First-principles data

formula, space group, theory, remark, result
Ni2Pt5PdCo4, P1, EAM (force field), -, Hill-averaged shear modulus G_H 63.09 GPa; Hill Young's modulus E_H 172.6 GPa; max. Γ phonon freq. (computed cell) 255.7 cm^-1; ΔE_mix vs. Cm Co2Pd3Ni and Cm Co2Pt3Ni 7.696 meV per atom; Poisson's ratio (Voigt–Reuss–Hill average) 0.368; polycrystalline longitudinal sound velocity 4.435 km/s
NiTiGe, P-62m, PET-OMat-S (machine-learned potential), -, Hill-averaged shear modulus G_H 70.51 GPa; Hill Young's modulus E_H 183.4 GPa; second-order elastic constant C11 235.7 GPa; second-order elastic constant C12 101.6 GPa; second-order elastic constant C13 124.4 GPa; second-order elastic constant C33 204.9 GPa
ZnMg7SeTe7, Pmm2, hybrid DFT (HSE06), -, Hill-averaged shear modulus G_H 14.90 GPa; Hill Young's modulus E_H 39.68 GPa; ΔE_mix vs. Pmm2 Mg8SeTe7 and Pmm2 Zn8SeTe7 4.963 meV per atom; Poisson's ratio (Voigt–Reuss–Hill average) 0.331; polycrystalline longitudinal sound velocity 3.894 km/s; transverse sound velocity v_t of the polycrystalline aggregate 1.955 km/s
Bi4Sc5Te, I4/m, PET-MAD-S 1.6 (machine-learned potential), -, Hill-averaged shear modulus G_H 31.34 GPa; Hill Young's modulus E_H 79.80 GPa; second-order elastic constant C11 119.3 GPa; second-order elastic constant C12 33.78 GPa; second-order elastic constant C13 21.81 GPa; second-order elastic constant C33 134.4 GPa
AlCu2Ag2, P3m1, PET-MAD-S 1.6 (machine-learned potential), -, Hill-averaged shear modulus G_H 42.15 GPa; Hill Young's modulus E_H 111.7 GPa; second-order elastic constant C11 168.7 GPa; second-order elastic constant C12 86.98 GPa; second-order elastic constant C13 66.67 GPa; second-order elastic constant C33 182.8 GPa
Sn2Zr3HfS4Se8, Cm, MACE-MPA-0+D3(BJ) (machine-learned potential), -, Hill-averaged shear modulus G_H 21.76 GPa; Hill Young's modulus E_H 52.59 GPa; max. Γ phonon freq. (computed cell) 313.1 cm^-1; ΔE_mix vs. P3m1 Hf2SnS2Se4 and P3m1 Zr2SnS2Se4 1.286 meV per atom; Poisson's ratio (Voigt–Reuss–Hill average) 0.208
SnSc7GeTe2, Cm, PET-OMat-S (machine-learned potential), -, Hill-averaged shear modulus G_H 33.09 GPa; Hill Young's modulus E_H 85.60 GPa; max. Γ phonon freq. (computed cell) 260.5 cm^-1; ΔE_mix vs. Imm2 Sc7Ge2Te2 and Imm2 Sc7Sn2Te2 1.815 meV per atom; Poisson's ratio (Voigt–Reuss–Hill average) 0.293; polycrystalline longitudinal sound velocity 4.807 km/s
MoPd5, P-62m, PET-OMAD-S (machine-learned potential), -, Hill-averaged shear modulus G_H 72.06 GPa; Hill Young's modulus E_H 195.2 GPa; second-order elastic constant C11 326.7 GPa; second-order elastic constant C12 177.9 GPa; second-order elastic constant C13 155.8 GPa; second-order elastic constant C33 381.9 GPa
La5Y3S8, R-3m, PET-MAD-S 1.6+D3(BJ) (machine-learned potential), -, Hill-averaged shear modulus G_H 40.17 GPa; Hill Young's modulus E_H 103.5 GPa; second-order elastic constant C11 132.7 GPa; second-order elastic constant C12 44.83 GPa; second-order elastic constant C13 66.72 GPa; second-order elastic constant C33 114.2 GPa
Zn2Mg2SrO5, C2/m, rigid-ion Morse (force field), -, Hill-averaged shear modulus G_H 65.11 GPa; Hill Young's modulus E_H 161.9 GPa; max. Γ phonon freq. (computed cell) 702.8 cm^-1; Poisson's ratio (Voigt–Reuss–Hill average) 0.243; polycrystalline longitudinal sound velocity 6.114 km/s; transverse sound velocity v_t of the polycrystalline aggregate 3.560 km/s
Nb4Li3CsS12, Im-3, MACE-MPA-0 (machine-learned potential), -, Hill-averaged shear modulus G_H 25.51 GPa; Hill Young's modulus E_H 66.60 GPa; second-order elastic constant C11 113.2 GPa; second-order elastic constant C12 28.91 GPa; second-order elastic constant C44 18.00 GPa; max. Γ phonon freq. (computed cell) 354.6 cm^-1
MgHg2Se3, Imm2, SevenNet-l3i5 (machine-learned potential), -, Hill-averaged shear modulus G_H 13.50 GPa; Hill Young's modulus E_H 36.54 GPa; Poisson's ratio (Voigt–Reuss–Hill average) 0.354; polycrystalline longitudinal sound velocity 3.107 km/s; transverse sound velocity v_t of the polycrystalline aggregate 1.478 km/s; θ_D from elastic constants 159.9 K
Bi2Sr2O2S3, C2/m, MACE-MPA-0 (machine-learned potential), -, Hill-averaged shear modulus G_H 15.24 GPa; Hill Young's modulus E_H 40.04 GPa; Poisson's ratio (Voigt–Reuss–Hill average) 0.314; polycrystalline longitudinal sound velocity 3.159 km/s; transverse sound velocity v_t of the polycrystalline aggregate 1.645 km/s; θ_D from elastic constants 190.9 K
CuPdNi3, Cmcm, EAM (force field), -, Hill-averaged shear modulus G_H 58.46 GPa; Hill Young's modulus E_H 154.0 GPa; max. Γ phonon freq. (computed cell) 280.3 cm^-1; ΔE_mix vs. I4/mmm Pd4Cu and I4/mmm Ni4Cu 43.83 meV per atom; Poisson's ratio (Voigt–Reuss–Hill average) 0.317; polycrystalline longitudinal sound velocity 4.772 km/s
Ge4S2SeTe, R3m, PET-OMat-S (machine-learned potential), -, Hill-averaged shear modulus G_H 18.95 GPa; Hill Young's modulus E_H 47.99 GPa; second-order elastic constant C11 78.52 GPa; second-order elastic constant C12 24.88 GPa; second-order elastic constant C13 25.48 GPa; second-order elastic constant C33 31.83 GPa
La2TeH4, R-3m, DFT-PBEsol, -, Hill-averaged shear modulus G_H 41.10 GPa; Hill Young's modulus E_H 102.8 GPa; second-order elastic constant C11 140.0 GPa; second-order elastic constant C12 43.05 GPa
Ag3I2ClBr6, C2/m, PET-OMAD-S (machine-learned potential), -, Hill-averaged shear modulus G_H 4.85 GPa; Hill Young's modulus E_H 13.49 GPa; max. Γ phonon freq. (computed cell) 174.7 cm^-1; ΔE_mix vs. C2/m AgIBr2 and C2/m AgClBr2 4.610 meV per atom; Poisson's ratio (Voigt–Reuss–Hill average) 0.390; polycrystalline longitudinal sound velocity 2.278 km/s
CaSb2O4, C2/m, SevenNet-l3i5 (machine-learned potential), doubtful: it relaxed to a cell whose proportions differ from the given one's by over 8%, Hill-averaged shear modulus G_H 17.29 GPa; Hill Young's modulus E_H 41.24 GPa; Poisson's ratio (Voigt–Reuss–Hill average) 0.193; polycrystalline longitudinal sound velocity 3.092 km/s; transverse sound velocity v_t of the polycrystalline aggregate 1.907 km/s; θ_D from elastic constants 242.0 K
CoCaBaN2, C2/m, MACE-MPA-0 (machine-learned potential), -, Hill-averaged shear modulus G_H 21.26 GPa; Hill Young's modulus E_H 55.27 GPa; Poisson's ratio (Voigt–Reuss–Hill average) 0.300
Cu2Au3Zr3, P-62m, SevenNet-l3i5 (machine-learned potential), doubtful: it relaxed to a cell whose proportions differ from the given one's by over 8%, Hill-averaged shear modulus G_H 33.75 GPa; Hill Young's modulus E_H 92.49 GPa; second-order elastic constant C11 165.9 GPa; second-order elastic constant C12 104.0 GPa; second-order elastic constant C13 100.8 GPa; second-order elastic constant C33 135.6 GPa
CoIrTa, P6_3/mmc, MACE-MPA-0 (machine-learned potential), -, Hill-averaged shear modulus G_H 133.1 GPa; Hill Young's modulus E_H 350.6 GPa; second-order elastic constant C11 508.1 GPa; second-order elastic constant C12 254.7 GPa; second-order elastic constant C13 188.0 GPa; second-order elastic constant C33 598.9 GPa
CoPt3Ni3, Imm2, EAM (force field), -, Hill-averaged shear modulus G_H 56.67 GPa; Hill Young's modulus E_H 155.6 GPa; Poisson's ratio (Voigt–Reuss–Hill average) 0.373; polycrystalline longitudinal sound velocity 4.231 km/s; transverse sound velocity v_t of the polycrystalline aggregate 1.906 km/s; θ_D from elastic constants 275.9 K
zinc blende aluminum phosphide, F-43m, PET-MAD-S 1.6 (machine-learned potential), -, Hill-averaged shear modulus G_H 47.56 GPa; Hill Young's modulus E_H 119.0 GPa; second-order elastic constant C11 122.0 GPa; second-order elastic constant C12 58.42 GPa; second-order elastic constant C44 62.29 GPa; Poisson's ratio (Voigt–Reuss–Hill average) 0.251
Zn3HgS4, Amm2, PET-MAD-S 1.6+D3(BJ) (machine-learned potential), -, Hill-averaged shear modulus G_H 23.53 GPa; Hill Young's modulus E_H 63.66 GPa; Poisson's ratio (Voigt–Reuss–Hill average) 0.352; polycrystalline longitudinal sound velocity 4.437 km/s; transverse sound velocity v_t of the polycrystalline aggregate 2.118 km/s; θ_D from elastic constants 258.0 K